r2SCAN predicts that Rb2KIrO6 (Fm-3m) has a highest NQR line (O) of 0.588 MHz.
r2SCAN predicts that Sr2IrNbO6 (No. 225) has a highest NQR line (O) of 1.32 MHz.
r2SCAN gives LiAgTcCl6 (P-31c) a highest NQR line (Tc) of 0.044 MHz, a field gradient Vzz (Cl) of 15.4 ×10²¹ V/m², a field gradient's asymmetry (Cl) of 0.41, a quadrupole coupling size (Cl) of 30.4 MHz and a highest NQR line (Cl) of 15.6 MHz.
r2SCAN gives Ba2NiAgZn6 (Fm-3m) a highest NQR line (Zn) of 9.61 MHz.
r2SCAN+rVV10 predicts that Rb2LiSbCl6 (No. 225) has a highest NQR line (Cl) of 10.3 MHz.
r2SCAN+rVV10 gives BaCaCuAl (No. 160) a highest NQR line (Al) of 1.50 MHz.
r2SCAN+rVV10 gives Cs2NaGdI6 (No. 225) a highest NQR line (I) of 59.1 MHz.
r2SCAN+rVV10 gives Rb2PbMgCl6 (No. 225) a highest NQR line (Cl) of 7.26 MHz.
r2SCAN+rVV10 predicts that Rb2AgAsCl6 (No. 225) has a highest NQR line (Cl) of 15.9 MHz.
r2SCAN predicts that Ba2SrSeO6 (No. 225) has a highest NQR line (O) of 2.52 MHz.
r2SCAN+U predicts that quadruple perovskite CaCu3Mn4O12 has a highest NQR line (O) of 1.60 MHz.
r2SCAN gives Rb2KInH6 (No. 225) a highest NQR line (H) of 0.025 MHz.
r2SCAN gives Ba2CeSnO6 (No. 225) a highest NQR line (O) of 0.721 MHz.
r2SCAN gives La4Cd2TlIn (No. 166) a highest NQR line (In) of 0.251 MHz.
r2SCAN predicts that Sr2HfTaO6 (Fm-3m) has a highest NQR line (O) of 0.130 MHz.
r2SCAN+rVV10 gives MgScGaCl6 (No. 163) a highest NQR line (Cl) of 5.73 MHz.
r2SCAN gives K2USnO6 (Fm-3m) a highest NQR line (O) of 1.25 MHz.
r2SCAN+rVV10 predicts that KLiBe2Cl6 (No. 148) has a highest NQR line (Cl) of 9.39 MHz.
r2SCAN+rVV10 predicts that Rb2LiCmCl6 (No. 225) has a highest NQR line (Cl) of 2.99 MHz.
r2SCAN predicts that LiTiCoH6 (No. 216) has a highest NQR line (H) of 0.047 MHz.
r2SCAN gives Sr2YBiO6 (Fm-3m) a highest NQR line (O) of 1.14 MHz.
r2SCAN+rVV10 gives Cs2KAsCl6 (Fm-3m) a highest NQR line (Cl) of 12.1 MHz.
r2SCAN+rVV10 predicts that Fr2KSbI6 (No. 225) has a highest NQR line (I) of 180 MHz.
r2SCAN+U predicts that potassium lead hexanitronickelate(II) (K2PbNi(NO2)6) (No. 202) has a highest NQR line (N) of 4.10 MHz, a field gradient Vzz (O) of -19.6 ×10²¹ V/m², a field gradient's asymmetry (O) of 0.60, a quadrupole coupling size (O) of 12.1 MHz and a highest NQR line (O) of 3.42 MHz.